Computed values

| crystal | space group | system | theory | volume [Å³/atom] |
|---|---|---|---|---|
| Ru4RhNi | P3m1 | - | BEEF-vdW | 13.6 |
| TeI4 | I41/amd | +2.4% biaxial strain in the (001) plane | HSE06+D3 | 46.2 |